Crystal; Symmetry; System; Functional; Remark; Result
In vacancy near the interface of HfO2 on In-terminated InAs(001); -; InAs side of interface 2 between the lower cation-terminated InAs(001) surface and HfO2, depth 1.0 Å, site bonded to 2 As and 2 O; r2SCAN; "one site in one model; one charge is only metastable; the defect moves or rebonds away from this site; includes a wider rearrangement of the stack; the same calculation in HSE06 missed its lab check"; "E(-1/-2) − EV, with EV of InAs 1.46 eV; E(-1/-3) − EV, with EV of InAs 0.90 eV"
α-cristobalite SiO2(101) with 4.9 single silanols per nm²; -; "band of the rock of CH3 bonded to Si (mixed with the antisymmetric Si-C stretch of CH3 bonded to Si; the 2nd highest in wavenumber of 3 such; 2 modes per cell) at the reacting site before the step O-SiMe3* + SiH2(NEt2)2 → O-SiH2(NEt2)* + SiMe3(NEt2) (earlier: SiMe3(NMe2) binds at O-H and loses NMe2 as HNMe2), 1.6 nm² cell"; PBEsol; "not checked against measurements; rough, from few k-points"; IR intensity per cell summed over both in-plane directions 96 km/mol
SiH3 adsorbed on Si-terminated tetragonal MoSi2(112) precovered with 3.6 (Cp) per nm²; -; 1.65 nm² cell; optB88-vdW//rev-vdW-DF2; "the same calculation in rev-vdW-DF2 missed its lab check on clean surfaces; the layer rearranges into a higher form than its reference, and a lower one may exist; the search may have missed a lower arrangement of the layer; the clean surface's cell may differ in width"; shift in adsorption energy vs. the clean surface (positive if weaker) 0.65 eV
bilayer MoSSe along the AbA BcB → AbA CaC sliding path (bottom layer Se-Mo-S, top layer S-Mo-Se, read upward); -; ε_biaxial = +4%, registry given bottom first, anions in caps; HSE06-D3(BJ) on r2SCAN+rVV10 geometries; not checked against measurements; "change in the electrostatic potential step (top vacuum minus bottom vacuum) 139.5 mV; reversible 2D polarisation P⊥ (half the absolute change in perpendicular dipole moment per unit area) 0.617 pC/m"
GaMe3 adsorbed on Si(100)-(2×1), with one Br on each dimer atom; -; coverage 0.85 per nm², reacted: split into GaC2H6Br (with Br from the surface, unbound) and CH3 (on Si), 1 Ga-C bond opened; r2SCAN+rVV10; "not checked against measurements; other products may be lower"; reaction energy for chemisorption from the gas, with reaction at the surface (negative = exothermic) -1.36 eV
Mn-doped rocksalt ZnO with 25% of the cation sites substituted; -; zero pressure, one Zn36Mn12O48 SQS; r2SCAN+rVV10; -; "mean Bader net atomic charge on zinc 1.32 e; mean Bader net atomic charge on manganese 1.48 e; mean Bader net atomic charge on oxygen -1.36 e"
unsupported (-111) nanosheet comprising 6 cationic layers of m-Hf0.5Zr0.5O2 (P21/c); -; Hf and Zr in alternate planes, with 2 H2O taken up on each face, doped with 2 Y for Hf and 1 O vacancy per 44 Å² cell, dopants in the outermost cation layer at the face with the higher vacuum level before doping; r2SCAN on r2SCAN+rVV10 geometries; the same calculation in r2SCAN+rVV10 missed its lab check; energy of segregation from the film centre (negative if exothermic) -0.870 eV per Y
hydroxylated monoclinic HfO2(-111), with 2.3 terminal OH and 2.3 bridging OH per nm²; -; "surface Hf atom (bonded to 6 O, and to O of the adsorbate; 1.5 Å below the adsorbate-free surface's top heavy atom; one of 2 alike) beside intact adsorbed Hf(OiPr)4, coverage 0.57 per nm²"; r2SCAN on r2SCAN+rVV10 geometries; -; "ground-state Bader charge of Hf 2.67 e; QTAIM charge of Hf in the presence of the core hole, including the hole's charge 2.82 e"
the gas-phase ligand exchange Al(C2H5)2Cl + Zn(C2H5)2 → Al(C2H5)3 + Zn(C2H5)Cl; -; -; ωB97X-D3(BJ); -; "newly formed Al–C bond distance in product 1 1.96 Å; Mayer bond order (MBO) of the newly formed Al–C bond in the first product 1.03; Hirshfeld partial charge on the Al atom of the first product 0.57 e; Zn-Cl distance (new bond, second product) 2.11 Å; MBO of the newly formed Zn–Cl bond in product 2 1.02; charge on the zinc centre in the second product by Hirshfeld partitioning 0.50 e"
amorphous-phase ZrO2; -; reaction Zr-O + H2S → Zr-SH + H-O of one molecule with one Zr-O bond, one Zr–O bond (2.23 Å, chosen for a low saddle-point energy), Zr under attack 6-fold coordinated by O, leaving O 4-fold by Zr at 96°, 100° and 121° to the bond; transition-state theory on r2SCAN+rVV10; "not checked against measurements; a learned potential made the glass; other bonds change too; may be several orders of magnitude too high; the search is unsure in glasses with a metal; includes the molecule's move from another atom, where it may react more easily; the attacked bond doesn't fully break; no tunnelling or back reaction"; log10 of the rate constant in s⁻¹ from the pre-reaction complex at 25 °C 11.3
the gas-phase dissociative ionization e⁻ + Ta(NEt)Cl3 → Ta(NEt)Cl2⁺ + Cl + 2 e⁻; -; -; CCSD(T)//ωB97X-D3(BJ); not checked against measurements; thermochemical threshold at 0 K 12.64 eV
extra Ni atom in phosphosilicate glass with one P to eight Si; -; EF = E_CBM − Eg/2; HSE06 on r2SCAN geometries; "not checked against measurements; the glass is a bond-switching model"; minimum-energy charge state q 1 e
clean rutile TiO2(110); -; ordered monolayer of the thiol C6H6S (R-SH → RS* + H*, R = phenyl, H* on a surface anion), surface density 2.61 molecules per nm², 1 in each cell; r2SCAN+rVV10 on rev-vdW-DF2 geometries; "not checked against measurements; sensitive to the slab's thickness"; ΔE_rxn per molecule (vs uncoated surface + gas, negative if favourable) -1.25 eV
Re substituting for W in amorphous W50Si20N30; -; mean of the per-site values; r2SCAN; "not checked against measurements; a learned potential made the glass; sites were chosen for an easy hop of the host's atom"; "binding energy with an adjacent tungsten vacancy, positive when binding is favorable -0.04 eV; Em (hop into adjacent W vacancy) 1.18 eV; vacancy-mechanism activation energy referenced to W self-diffusion, ΔEm − Eb with Eb positive for attraction 0.01 eV"
AlN(10-10) passivated with NH2 on Al and H on N, one on each top-layer atom; -; "reaction N-AlMe(OiPr)* + NH3 + NH3 → N-Al(NH2)(OiPr)* + CH4 + NH3 (co-reactant's ligand exchange; following N-H* + AlMe2(OiPr) → N-AlMe(OiPr)* + CH4; the grafted Al is bonded to one N and one NH2 of the surface), lateral cell area of 0.93 nm²"; RPBE//r2SCAN+rVV10; "r2SCAN+rVV10 missed its lab check on barriers; a higher saddle may lie on the way; the saddle covers only a later part of the step; the saddle covers only part of the step"; activation energy of the reverse reaction starting from the adsorbed products 2.37 eV
reaction Ti(N(CH3)2)2Cl2* → Ti(N(CH3)2)2Cl* + Cl* on Al-terminated γ-TiAl(110) precovered with 7.3 CH3 per nm²; -; lateral cell area: 1.37 nm²; harmonic transition-state theory on RPBE//rev-vdW-DF2; "the surface itself rearranges; the layer rearranges into a lower form than its reference; an adsorbed state may be short-lived; the barrier may be far too high, as the path may not begin at the reactant's lowest pose; counts from the reactant's rearranged layer; may be too fast, as any rise to the separated fragments isn't counted; the reactant is unbound in this method, so this means little"; "log10 kf(200 °C) in s⁻¹ -3.8; log10 kf(300 °C) in s⁻¹ -1.1; log10 kf(400 °C) in s⁻¹ 0.8"
NbAl3 (niobium trialuminide); No. 139; Co at the Al position, lowest of the nonequivalent sites, elemental-reference or zero-vacancy-energy bounds for the rich limits, equilibrium with other compounds disregarded; r2SCAN; not checked against measurements; "heat of solution of bulk cobalt at the Nb-rich limit 0.47 eV; heat of solution of bulk cobalt at the Al-rich limit 1.11 eV"
α-Al2O3 (0001) (hydroxylated, bridging OH: 15.3 nm⁻²); -; adsorbed product of the step O-AlMe2* + O → O-AlMe(CH2)* + OH (earlier: AlMe3 monomer binds at O-H and loses Me as CH4), θ = 0.73 nm⁻²; r2SCAN on r2SCAN+rVV10 geometries; the product may have lower forms; vacuum level (VL) shift due to the adsorbate, referenced to the adsorbate-free surface 0.56 eV
O vacancy with added H near the interface of amorphous SiO2 on monolayer MoS2; -; in the amorphous SiO2, 1.8 Å away from interface 1; r2SCAN+rVV10; "one site in one model; includes a wider rearrangement of the stack; not checked against measurements"; "binding energy (positive if bound) relative to interstitial H 5.1 Å into the amorphous SiO2 (Fermi level at the VBM of monolayer MoS2) 0.86 eV; binding energy (positive if bound) relative to interstitial H 5.1 Å into the amorphous SiO2 (Fermi level at the CBM of monolayer MoS2) 1.44 eV"
a-In–Ga–Zn–O with cation ratio In:Ga:Zn = 2:1:3; -; Zn atom (bonded to 4 O at 1.94 to 2.05 Å), quenched structure 6, no defects; LAK on r2SCAN geometries; "such values missed their lab check; a learned potential made the glass"; C_Q(⁶⁷Zn) 24.2 MHz
NH2/NH-terminated β-Si3N4(0001) (6.0 NH2 nm⁻², 6.0 NH nm⁻²); -; loss peak (mostly the bend of NH bonded to two Si) in the infrared difference spectrum (after less before, reacting groups only, field normal to the surface, 20 cm-1 line width) of the step N-HfCl3* + N2H4 → N-HfCl2(NHNH2)* + HCl (earlier: HfCl4 binds at N-H and loses Cl as HCl), A_cell = 1.5 nm²; r2SCAN+rVV10; "such values missed their lab check in r2SCAN+rVV10; the product may have lower forms"; ν̃_harm 1212 cm-1
amorphous InGaZnO4 with a surface OH density of 6.9 nm⁻²; -; "surface O atom (bonded to 2 Zn, and to Zr of the adsorbate; accepting an H bond from O; 1.7 Å below the adsorbate-free surface's top heavy atom) beside the adsorbed product of the step O-H* + O-Zr(NMe2)3* → (O)2Zr(NMe2)2* + HNMe2 (earlier: Zr(NMe2)4 binds at O-H and loses NMe2 as HNMe2), θ = 0.86 nm⁻²"; HSE06 ΔSCF on r2SCAN+rVV10 geometries; "its lab check passed, but had no case like this; one small patch, and a learned potential made the glass; the surface is metastable, as it has a lower form; the product may have lower forms"; "binding energy Eb of the oxygen 1s level with respect to the vacuum level of the surface without adsorbates (calibrated to one measured line) 534.26 eV; O 1s binding energy shift relative to the substrate peak -0.28 eV"
a-Si:H with 10 at.% H (H12Si108 model); -; reaction Si-Si + H2S → Si-SH + H-Si of one molecule with one Si-Si bond, one typical site, d(Si–Si) = 2.41 Å, attacked Si bound to 4 Si, leaving Si to 4 Si, ∠(attacked–leaving–neighbor) = 90°, 107°, 118°; rev-vdW-DF2 on r2SCAN+rVV10 geometries; "barely checked against measurements; a learned potential made the glass; some cells of the glass have a lower form; probably about 0.2 eV too low, to judge by coupled cluster on molecules"; energy of the transition state with respect to the separated reactants (free molecule and glass) 1.43 eV
gas-phase proton-transfer reaction Ta(OH)3Br2 + H2O → Ta(OH)4Br + HBr; -; -; transition-state theory with Eckart tunneling on PBE0-D3(BJ)//ωB97X-D3(BJ); "the same calculation in ωB97M-V missed its lab check on rates; overstated, as the saddle lies below the reactants"; "base-10 logarithm of the limiting high-pressure rate constant k∞ in cm³ molecule⁻¹ s⁻¹ at 100 °C -12.7; base-10 logarithm of the limiting high-pressure rate constant k∞ in cm³ molecule⁻¹ s⁻¹ at 200 °C -13.0; base-10 logarithm of the limiting high-pressure rate constant k∞ in cm³ molecule⁻¹ s⁻¹ at 300 °C -13.2; base-10 logarithm of the limiting high-pressure rate constant k∞ in cm³ molecule⁻¹ s⁻¹ at 400 °C -13.3"
a-Ga-Zn-O (cation ratio Ga:Zn = 1:1); -; "O atom (bonded to 3 Ga; 2.56 Å from the defect) at interstitial H (charge +1; as a hydroxyl; nearest metals Ga at 2.3 Å, Ga at 2.3 Å, Zn at 2.4 Å, Ga at 2.7 Å and Zn at 3.0 Å)"; r2SCAN; "such values missed their lab check; a learned potential made the glass; includes a lasting rearrangement of the glass"; "¹⁷O quadrupole coupling constant (C_Q) 4.58 MHz; asymmetry parameter η of the electric field gradient tensor 0.21"
interstitial H atom near the interface of Al2SiO5 with GaN(0001); -; 2.4 Å into the GaN from interface 2, the N face, (000-1), of GaN against Al2SiO5, bonded to 1 Ga + 1 N at charge +1, bonded to 2 Ga at charge -1; HISS; "one site in one model; a metastable level in HSE06; the same calculation in HSE06 missed its lab check"; E(0/-1) − EV, with EV of GaN 2.22 eV
a-In–Ga–Zn–O with cation ratio In:Ga:Zn = 1:2:1; -; "O atom (bonded to 1 In and 2 Ga; 2.77 Å from the defect) at interstitial H (charge +1; as a hydroxyl; nearest metals Ga at 2.4 Å, Ga at 2.4 Å, Zn at 2.6 Å, Zn at 2.7 Å and In at 2.8 Å)"; r2SCAN; "such values missed their lab check; a learned potential made the glass"; "¹⁷O quadrupole coupling constant (C_Q) 4.64 MHz; asymmetry parameter η of the electric field gradient tensor 0.53"
clean Ir(111); -; Cl atom (bonded to Nb) of intact adsorbed NbCl5, θ = 0.98 nm⁻²; r2SCAN ΔSCF on r2SCAN+rVV10 geometries; "not checked against measurements; a charge-transfer final state, so the main line may lie higher"; "ΔEB(Cl 2p3/2) + Φ(adsorbate-free surface), relative to the average over 5 Cl bonded to Nb in gaseous NbCl5 -2.62 eV; final-state (screening) part of the Cl 2p3/2 shift (relative to Cl bonded to Nb in gaseous NbCl5, a mean over 5 such atoms, after adding the adsorbate-free surface's work function) -1.96 eV"
reaction AlH3(N(CH3)3)* → AlH3* + N(CH3)3* on Al-terminated RuAl(100) precovered with 2.5 acac per nm²; -; 1.61 nm² cell, acac: acetylacetonate; RPBE//rev-vdW-DF2; "the barrier may be too high, as the path starts above the reactants' lowest state; the reactant is unbound in this method, so this means little"; reaction barrier measured from the adsorbed reactant 0.50 eV
Ta2C (ditantalum carbide); No. 164; Sn at the Ta position; PBEsol on r2SCAN geometries; not checked against measurements; defect formation energy of dissolved Sn, chemical potentials fixed by bulk Sn and bulk Ta 3.25 eV
InP (indium(III) phosphide); -; O–Sn defect pair (O(P)–Sn(In)), ground-state configuration in each charge state; r2SCAN; the pair may not be bound; "charge-state transition level (0/+2) referenced to the VBM 0.21 eV; rate of change with pressure of ET − EV for the (+2/0) level -26 meV/GPa; ∂(E_CBM − ε(+2/0))/∂P 111 meV/GPa"
a-In–Ga–Zn–O with cation ratio In:Ga:Zn = 3:1:1; -; "O atom (of a hydroxyl; neighbours Zn at 2.01 Å (which has 4 O), Zn at 2.13 Å (4 O), In at 2.28 Å (5 O); H at 1.031 Å; 1.03 Å from the defect) at interstitial H (charge -1; as a hydroxyl; nearest metals Zn at 2.3 Å, In at 2.5 Å, Zn at 2.5 Å, In at 2.7 Å and In at 3.0 Å)"; LAK ΔSCF on r2SCAN geometries; "a learned potential made the glass; metals trap two of the electrons, and in HSE06 such forms are almost never as stable as charge +1; without the cell's charged background, about 0.2 eV higher per unit of positive charge"; O 1s core-level binding energy shift relative to the O average in the defect-free film 0.66 eV